Computed values

| Compound | Symmetry | Functional | Remark | ΔE$_{mix}$ vs. Cmcm Zr$_{4}$SiC$_{2}$ and Cmcm Hf$_{4}$SiC$_{2}$ [meV per atom] |
|---|---|---|---|---|
| Hf$_{2}$Zr$_{2}$SiC$_{2}$ | Cmcm, No. 63 | DFT (LDA) | doubtful: it includes the strain energy of another functional's geometry | 23.46 |